Simulation summary

formula, space group, method, remark, magnetic moment [μB/atom]
Cu4Na2S3, "C2/m, No. 12", r²SCAN, -, 0.00
UCsO3Cl, "P21/m, No. 11", r²SCAN, -, 0.00
CoCuF6, "P21/c, No. 14", r2SCAN+U, -, 0.00
Bi2ThO4Se, P4/mmm, r²SCAN, -, 0.00
CdTe, "P4/nmm, No. 129", PBE, -, 0.00
Ni3TeO6, "P1, No. 1", r2SCAN+U, the magnetic order is undecided, 0.10
VAg2RbS4, "I-42m, No. 121", r²SCAN, -, 0.00
InCa2RbBr6, "Pmn21, No. 31", r2SCAN+rVV10, -, 0.00
HgTe, "Cmcm, No. 63", r2SCAN+D4, -, 0.00
Li2CoTeO6, P1, r2SCAN+U, the magnetic order is undecided, 0.10
W2CuNdO8, "P-1, No. 2", r²SCAN, 4f moments left out, 0.00
BiRa2I, "Fd-3m, No. 227", r2SCAN+rVV10, -, 0.00
Al2Rh2V, "P4mm, No. 99", r²SCAN, -, 0.00
Zr5Ti4Be12Te3, P-62m, r²SCAN, -, 0.00
Ta9B3As5Te2, "P3m1, No. 156", r2SCAN+rVV10, -, 0.00
LuPb2SbO6, "P21/c, No. 14", r2SCANh, -, 0.00